Calculated properties

| compound | symmetry | system | functional | result |
|---|---|---|---|---|
| MgAs$_2$(211) surface | I4$_1$22 | top layer a half-occupied layer of As, then MgAs and, on the other side, top layer a half-occupied layer of As, then Mg | r²SCAN | average surface energy of the two slab faces 0.71 J/m2; energy of occupied surface states above the valence band maximum 0.59 eV; empty surface state depth below E$_C$ 0.45 eV; mean direction-averaged surface stress (tensile positive) 0.4 N/m |
| NiPt2O6 | P-31m | (10-10) surface, ending in half a plane of NiO2 over PtO2 | r²SCAN | scalar surface stress ½ Tr f (positive if tensile) -0.5 N/m |